DFT results

| Formula | Case | Theory | Remark | Decadic logarithm of the uptake rate ratio r(W(110))/r(Si3N4) at 150 °C | Decadic logarithm of the uptake rate ratio r(W(110))/r(Si3N4) at 250 °C | Decadic logarithm of the uptake rate ratio r(W(110))/r(Si3N4) at 350 °C |
|---|---|---|---|---|---|---|
| bare W(110) versus amorphous Si3N4 with surface densities of 4.3 nm⁻² NH2 and 4.3 nm⁻² NH | initial uptake of Mo(CO)6 after the inhibitor benzaldehyde (100 Pa; a full layer wherever it stays), precursor partial pressure 10 Pa | transition-state theory on optB88-vdW//r2SCAN+rVV10 (no better than guessing on published processes) | r2SCAN+rVV10 missed its lab check on sticking probabilities; first steps on ideal surfaces, not a film's selectivity; one patch of a glass that a learned potential made; the slab has a lower form; this approach missed its lab check on selectivity; uptake on W(110) is rough | 2.0 | 1.2 | 0.4 |